Calculated properties

r2SCAN meta-GGA run on CaRu2O6 (space group Pnma) finished: mean phonon frequency (Ca) = 211 cm-1, mean phonon frequency (Ru) = 249 cm-1, mean phonon frequency (O) = 433 cm-1
r2SCAN meta-GGA run on BeAs2 (space group P21/c) finished: mean phonon frequency (Be) = 496 cm-1, mean phonon frequency (As) = 187 cm-1
r2SCAN meta-GGA run on ordered Sn0.5Ge0.5O2 (space group I41md) finished: mean phonon frequency (Sn) = 223 cm-1, mean phonon frequency (Ge) = 262 cm-1, mean phonon frequency (O) = 496 cm-1
r2SCAN+rVV10 run on InSbTe3 (space group P21/m) finished: mean phonon frequency = 92 cm-1, Debye temperature of the mean phonon frequency = 176 K, widest phonon gap = 0 cm-1, zero point energy = 17.1 meV/atom, isochoric specific heat at 298 K = 0.198 J/(g K)
r2SCAN+rVV10 run on KLiHfCl6 (space group P-31c) finished: mean phonon frequency (K) = 114 cm-1, mean phonon frequency (Li) = 242 cm-1, mean phonon frequency (Hf) = 119 cm-1, mean phonon frequency (Cl) = 165 cm-1
r2SCAN meta-GGA run on KAs4O6(N3) (space group P6/mmm) finished: mean phonon frequency (K) = 86 cm-1, mean phonon frequency (As) = 230 cm-1, mean phonon frequency (O) = 462 cm-1, mean phonon frequency (N) = 584 cm-1
r2SCAN meta-GGA run on HgSO4 (space group Pmn21) finished: mean phonon frequency (Hg) = 74 cm-1, mean phonon frequency (S) = 657 cm-1, mean phonon frequency (O) = 488 cm-1
r2SCAN meta-GGA run on CuMgP4O12 (space group C2/c) finished: mean phonon frequency (Cu) = 202 cm-1, mean phonon frequency (Mg) = 314 cm-1, mean phonon frequency (P) = 643 cm-1, mean phonon frequency (O) = 534 cm-1
r2SCAN+rVV10 run on La2Br5 (space group P21/m) finished: mean phonon frequency (La) = 107 cm-1, mean phonon frequency (Br) = 107 cm-1
r2SCAN meta-GGA run on SrHg2F8 (space group I422) finished: mean phonon frequency (Sr) = 136 cm-1, mean phonon frequency (Hg) = 112 cm-1, mean phonon frequency (F) = 253 cm-1
r2SCAN+U run on Co2FeO4 (space group Imma) finished: mean phonon frequency (Co) = 271 cm-1, mean phonon frequency (Fe) = 253 cm-1, mean phonon frequency (O) = 476 cm-1
r2SCAN meta-GGA run on Hf6N (space group P-31m) finished: mean phonon frequency (Hf) = 119 cm-1, mean phonon frequency (N) = 482 cm-1
r2SCAN meta-GGA run on AgZnMn4Se8 (space group F-43m) finished: mean phonon frequency (Ag) = 95 cm-1, mean phonon frequency (Zn) = 131 cm-1, mean phonon frequency (Mn) = 179 cm-1, mean phonon frequency (Se) = 132 cm-1
r2SCAN+rVV10 run on CuGaTeSe (space group R3m) finished: mean phonon frequency (Cu) = 144 cm-1, mean phonon frequency (Ga) = 143 cm-1, mean phonon frequency (Te) = 126 cm-1, mean phonon frequency (Se) = 134 cm-1
r2SCAN+rVV10 run on ordered MgTe0.5S0.5 (space group I-42d) finished: mean phonon frequency (Mg) = 242 cm-1, mean phonon frequency (Te) = 97 cm-1, mean phonon frequency (S) = 230 cm-1
r2SCAN meta-GGA run on CsAuF4 (space group Immm) finished: mean phonon frequency (Cs) = 62 cm-1, mean phonon frequency (Au) = 139 cm-1, mean phonon frequency (F) = 291 cm-1
r2SCAN meta-GGA run on okayamalite (Ca2SiB2O7) finished: mean phonon frequency (Ca) = 239 cm-1, mean phonon frequency (Si) = 583 cm-1, mean phonon frequency (B) = 785 cm-1, mean phonon frequency (O) = 533 cm-1
r2SCAN meta-GGA run on HfVP (space group Pnma) finished: mean phonon frequency (Hf) = 137 cm-1, mean phonon frequency (V) = 265 cm-1, mean phonon frequency (P) = 343 cm-1
r2SCAN+rVV10 run on ordered Cd0.5Zn0.5Te (space group Cm) finished: mean phonon frequency (Cd) = 98 cm-1, mean phonon frequency (Zn) = 135 cm-1, mean phonon frequency (Te) = 112 cm-1
r2SCAN+U run on Mg30NiFeO32 (space group P4/mmm) finished: mean phonon frequency (Mg) = 351 cm-1, mean phonon frequency (Ni) = 230 cm-1, mean phonon frequency (Fe) = 229 cm-1, mean phonon frequency (O) = 447 cm-1
r2SCAN meta-GGA run on TiTa3C4 (space group Pm-3m) finished: mean phonon frequency (Ti) = 262 cm-1, mean phonon frequency (Ta) = 145 cm-1, mean phonon frequency (C) = 603 cm-1
r2SCAN+rVV10 run on In4GeSb2Te (space group I-42m) finished: mean phonon frequency (In) = 111 cm-1, mean phonon frequency (Ge) = 172 cm-1, mean phonon frequency (Sb) = 122 cm-1, mean phonon frequency (Te) = 101 cm-1
r2SCAN+rVV10 run on YIn3Se4 (space group R-3m) finished: mean phonon frequency = 103 cm-1, Debye temperature of the mean phonon frequency = 198 K, widest phonon gap = 0 cm-1, zero point energy = 19.2 meV/atom, isochoric specific heat at 298 K = 0.260 J/(g K)
r2SCAN+rVV10 run on ZrSe2S (space group P21/m) finished: mean phonon frequency (Zr) = 185 cm-1, mean phonon frequency (Se) = 152 cm-1, mean phonon frequency (S) = 247 cm-1